Calculated properties

Compound & Symmetry & Case & Method & Remark & Energy of substitution [eV] \\
\hline
tetragonal zirconia & - & vanadium on the zirconium site, substituted fraction x = 1/8 & WC & doubtful: it includes the strain energy of another functional's geometry & 3.95 \\
Ir7Pt & P-1, triclinic & gallium on the platinum site, substituted fraction x = 1/4 & GGA-PBE & - & -0.79 \\